1. Ta$_4$MoRh (P4/mmm): r2SCAN ε$_2$^inter(3 eV) 18, ε$_2$^inter(5 eV) 14
2. Y$_2$Cu$_3$Sn$_6$ (I4mm): r2SCAN ε$_2$^inter(0.5 eV) 103, ε$_2$^inter(0.75 eV) 52, ε$_2$^inter(1 eV) 30, ε$_2$^inter(1.25 eV) 25, ε$_2$^inter(1.5 eV) 29, ε$_2$^inter(2 eV) 19
3. Sc$_2$ZrAg (Imm2): r2SCAN ε$_2$^inter(0.5 eV) 99, ε$_2$^inter(0.75 eV) 59, ε$_2$^inter(1 eV) 37, ε$_2$^inter(1.25 eV) 24, ε$_2$^inter(1.5 eV) 20, ε$_2$^inter(2 eV) 20
4. KRhP (P4/nmm): r2SCAN+rVV10 ε$_2$^inter(0.5 eV) 8.1, ε$_2$^inter(0.75 eV) 13, ε$_2$^inter(1 eV) 17, ε$_2$^inter(1.25 eV) 12, ε$_2$^inter(1.5 eV) 6.3, ε$_2$^inter(2 eV) 4.3